zinc-blende ZnS, vacant zinc site complexed with sodium replacing zinc (VZn–NaZn), defect charge of -1 / r²SCAN (remark: such values missed their lab check, which had only other elements) / initial-state S 2p BE shift vs. pristine bulk (one atom, 3.9 Å from defect center) -1.13 eV / average change in zinc 2p binding energy from its perfect-crystal value for 2 atoms 4.9 Å from the defect center (initial-state approximation) -0.44 eV / average change in zinc 2p binding energy from its perfect-crystal value for 2 atoms 5.0 Å from the defect center (initial-state approximation) -0.53 eV / initial-state Zn 2p BE shift vs. pristine bulk (one atom, 5.5 Å from defect center) -0.56 eV